DFT results

| Crystal | Symmetry | Method | Calculated VBM–CBM gap [eV] |
|---|---|---|---|
| monoclinic Ir2Rh3Pt2 | C2/m, No. 12 | HSE06 | 0.00 |